crystal; symmetry; method; result
Pd(NH3)2(NO2)2; P-1; r²SCAN+SOC; "energy separation of the spin-split valence bands 0.00 meV; valence-band spin-splitting coefficient α 0.00 eV Å; spin-splitting energy ΔE (CB) 0.00 meV; spin-splitting coefficient αCB 0.00 eV Å"
CaAg2ZnF8; #2; r²SCAN; "principal component of the electric field gradient at the silver site -16.3 ×10²¹ V/m²; quadrupole asymmetry parameter for silver 0.19; principal component of the electric field gradient at the calcium site 4.19 ×10²¹ V/m²; quadrupole asymmetry parameter for calcium 0.12; Ca quadrupolar coupling constant CQ (absolute value) 4.13 MHz; Ca NQR frequency ν_NQR (highest line) 0.884 MHz"
FrHgCl2; #107; r²SCAN+rVV10 shifted to the HSE06 gap; "ordinary index no at 589 nm (E ⊥ c) 2.36; refractive index along the c axis at 589 nm 2.20"
Cs2CeAg2Te4; #12; r²SCAN+rVV10; "centre of gravity of the occupied Ce 4f states with respect to the top of the valence band -0.90 eV; number of electrons in occupied 5s states per Te atom 1.8; centre of gravity of the occupied Te 5s states with respect to the top of the valence band -10.69 eV; number of electrons in occupied 5p states per Te atom 4.7; centre of gravity of the occupied Te 5p states with respect to the top of the valence band -1.99 eV"
Y2RhAuC; P4/mmm; HSE06; theoretical E_gap 0.00 eV
Sc2MnPtC; #123; r²SCAN; "principal component of the electric field gradient at the scandium site -9.14 ×10²¹ V/m²; quadrupole asymmetry parameter for scandium 0.22; Sc quadrupolar coupling constant CQ (absolute value) 48.6 MHz; Sc NQR frequency ν_NQR (highest line) 10.4 MHz; principal component of the electric field gradient at the manganese site -16.1 ×10²¹ V/m²; quadrupole asymmetry parameter for manganese 0.02"
Ba6Pt3Bi; #11; r²SCAN; "first-neighbor distance r(Ba–Pt) 3.08 angstrom; first-neighbor distance r(Ba–Bi) 3.58 angstrom"
Ti2Si; #189; r²SCAN; "shear modulus of elasticity 88.7 GPa; Young's modulus E 222 GPa; lateral contraction ratio ν 0.25; ρ_calc 4.38 g cm⁻³; bulk modulus 146 GPa; A^U 0.26"